MgNi2 (Fd-3m, cubic), (311) face
functional: r2SCAN+rVV10
work function φ: 4.25 eV